Calculated properties

DFT-PBEsol gives As1 Ba1 Sr1 (I4/mmm) an enthalpy of formation of -0.84 eV per atom.